DFT results

PBE run on CdCu2 (I4/mmm), on the lattice of ScCu2 finished: N(E) within ~0.2 eV of E_F = 0.305 states/eV per atom, average Fermi velocity = 12.13 10⁵ m/s
PBEsol run on intermetallic CoPt2Cu (P2/m) finished: N(E) within ~0.2 eV of E_F = 1.200 states/eV per atom, average Fermi velocity = 2.888 10⁵ m/s, spin polarization near E_F = -66.76 %, maximum spin magnetic moment on a single atom = 1.849 μ_B
PBEsol run on intermetallic FeCo3PdNi3 (P-4m2), uniaxial strain ∥ [001]: +2.4% finished: N(E) within ~0.2 eV of E_F = 1.141 states/eV per atom, spin polarization near E_F = -69.88 %, maximum spin magnetic moment on a single atom = 2.592 μ_B
r2SCAN run on Hg3SnS2Te2 (P4/mmm) finished: N(E) within ~0.2 eV of E_F = 0.352 states/eV per atom